Simulation summary

| crystal | case | theory | remark | result |
|---|---|---|---|---|
| clean (0001) face of Al2O3 in the alpha phase | C atom (in C6H16NSi; bonded to 3 H and C; one of 4 alike) of reacted SiH3(NiPr2) (split into C6H16NSi (on Al and O) and H (on Al)), coverage 0.73 per nm² | r²SCAN+rVV10 | other products may be lower | d_C-H 1.09 Å; C–C bond length 1.52 Å; perpendicular height above the outermost heavy atom of the adsorbate-free substrate 2.8 Å |
| W(110) (clean surface) | C atom (in C4H4; bonded to H and C, and to 3 W of the surface) of reacted thiophene (split into C4H4 (on W) and S (on W)), coverage 0.88 per nm² | r²SCAN+rVV10 | other products may be lower | d_C-H 1.14 Å; C–C bond length 1.44 Å; d_min(C_ads–W_surf) 2.15 Å; d_max(C–W) to the surface 2.41 Å; perpendicular height above the outermost heavy atom of the adsorbate-free substrate 1.6 Å |
| OH-terminated α-cristobalite SiO2(101) bearing 4.9 single Si–OH groups per square nanometer | C atom (in a molecule with no bond to the surface; bonded to 3 H and C; one of 2 alike) of intact adsorbed Hf(MeCp)2Me(OMe), coverage 0.61 per nm² | r²SCAN+rVV10 | - | d_C-H 1.09 Å; C–C bond length 1.49 Å; perpendicular height above the outermost heavy atom of the adsorbate-free substrate 1.5 Å |
| H–Si(100)(2×1) with one Si–H bond per dimer atom | C atom (in CH3; bonded to 3 H, and to Si of the surface) of reacted ZnMe2 (split into CH3Zn (on Si) and CH3 (on Si)), coverage 0.85 per nm² | r²SCAN+rVV10 | other products may be lower | d_C-H 1.09 Å; interatomic distance of the C-Si bond (adsorbate to substrate) 1.89 Å; perpendicular height above the outermost heavy atom of the adsorbate-free substrate 1.8 Å |
| bare AlN(10-10) | C atom (in C2H5S; bonded to 3 H and C) of reacted EtSH (split into C2H5S (on Al) and H (on N)), coverage 1.08 per nm² | r²SCAN+rVV10 | other products may be lower | d_C-H 1.09 Å; C–C bond length 1.52 Å; perpendicular height above the outermost heavy atom of the adsorbate-free substrate 3.3 Å |
| clean a-InGaZnO4 slab | C atom (in CH3; bonded to 3 H, and to Ga of the surface) of reacted GaMe3 (split into C2H6Ga (on O) and CH3 (on Ga)), coverage 0.86 per nm² | r²SCAN+rVV10 | one small patch, and a learned potential made the glass; other products may be lower | d_C-H 1.09 Å; interatomic distance of the C-Ga bond (adsorbate to substrate) 1.96 Å; perpendicular height above the outermost heavy atom of the adsorbate-free substrate -0.5 Å |
| bare Ru(0001) | C atom (bonded to H and 2 C, and to Ru of the surface; one of 4 alike) of intact adsorbed benzotriazole, coverage 0.99 per nm² | r²SCAN+rVV10 | - | d_C-H 1.09 Å; shortest C–C bond length 1.44 Å; d_max(C–C) 1.47 Å; interatomic distance of the C-Ru bond (adsorbate to substrate) 2.20 Å; perpendicular height above the outermost heavy atom of the adsorbate-free substrate 2.1 Å |
| Mo(110)-(2×1) with 0.5 ML of O in threefold hollow sites | C atom (bonded to H and 2 C; one of 5 alike) of intact adsorbed benzaldehyde, coverage 0.89 per nm² | r²SCAN+rVV10 | - | d_C-H 1.08 Å; C–C bond length 1.39 Å; perpendicular height above the outermost heavy atom of the adsorbate-free substrate 3.0 Å |